DFT results

At the MS2 level, AlRhF₆ (R3̄) (remark: doubtful: it includes the strain energy of another functional's geometry) shows a formation energy from the elements of -2.47 eV atom⁻¹.
According to GAM, alpha-NaAlO₂ (R3̄m) has a formation energy from the elements of -2.03 eV atom⁻¹. In experiments on NaAlO2 (Pna21), the formation enthalpy is -1136 kJ/mol, or -2.9434 eV/atom (298 K).
At the r2SCAN+SOC level, Al₃BN₃Sb (P3m1) shows a formation energy from the elements of -0.71 eV atom⁻¹.
According to MS1, Ga2AlAsP4 (Amm2) has a formation energy from the elements of -0.19 eV atom⁻¹.
At the PET-OMat-S (machine-learned potential) level, TiCoSi (P6̄2m) shows a formation energy from the elements of -0.78 eV atom⁻¹.
At the HSE06 hybrid DFT level, Ga4AlNAs4 (R3m) shows a formation energy from the elements of -0.33 eV atom⁻¹.
At the DFT-LDA level, PdIn₂ (P4/nmm) (remark: doubtful: it includes the strain energy of another functional's geometry) shows a formation energy from the elements of -0.26 eV atom⁻¹.
At the LAK level, Al4P3N (P-43m) shows a formation energy from the elements of -0.76 eV atom⁻¹.
According to DFT (PBEsol), K₂AsOF₅ (I4mm) has a formation energy from the elements of -2.37 eV atom⁻¹.
At the r2SCAN+rVV10 level, Rb₄SnPbAs₄ (I222) shows a formation energy from the elements of -0.47 eV atom⁻¹.
At the WC level, KRbAgRhF6 (F-43m) shows a formation energy from the elements of -2.07 eV atom⁻¹.
At the HSE06 hybrid DFT level, Ba4Cd4SiGe3 (I4mm) shows a formation energy from the elements of -0.48 eV atom⁻¹.